First-principles data

Q: What does PBEsol give for the HfSiO4 (0 1 0) surface in Cmmm (6.6 Å thin film)?
A: The CBM depth below vacuum is 5.35 eV.

Task: estimate the PBE+D3(BJ) result for Cl replacing Se in 2H-WSe2 (1/16 substitution) (remark: doubtful: the cell may not be fully relaxed).
Answer: total spin magnetic moment of the cell 0.221 Bohr magnetons and maximum local spin moment 0.040 Bohr magnetons

Task: estimate the PBEsol+D3(BJ) result for the In3P2Sb (0 1 0) surface in Imm2 (12.9 Å thin film).
Answer: surface energy γ 0.95 J/m2

Q: What does PET-MAD-S 1.6 (machine-learned potential) give for the (11-20) surface of InGa2Al2Sb5 in R3m (6.6 Å film)?
A: The surface energy γ is 0.58 J/m2.

Q: What does PBE give for hcp Co (remark: doubtful)?
A: The average Fermi velocity is 3.341 10⁵ m/s.

Q: What does optB88-vdW give for the L11 NiCu (10-10) surface (5.0 Å thin film) (remark: doubtful: it includes the strain energy of another functional's geometry)?
A: The surface energy γ is 2.42 J/m2.

Q: What does LDA give for a 2D form of BN in P-6m2 (2-layer-thick film)?
A: The cleaving energy is 0.34 J/m2.

Task: estimate the PBE result for neutral antisite Mo on the Se sublattice in a sheet of MoSe2 (in-plane strain ε_xx = ε_yy = -1%, 36 atoms per cell) (remark: doubtful).
Answer: ionization energy 4.67 eV